Calculated properties

LAK on r2SCAN geometries gives an O atom (bonded to 2 In, 1 Ga and 1 Zn; 2.78 Å from the defect) at interstitial H (charge -1; as H on metal; nearest metals Zn at 1.7 Å, In at 2.0 Å, Zn at 2.1 Å, Ga at 2.7 Å and Ga at 3.4 Å) in amorphous InGaZnO4 (cooled at 270 K/ps) (remark: such values missed their lab check; a learned potential made the glass; usually not the lowest form at this charge) a C_Q(¹⁷O) of -2.17 MHz.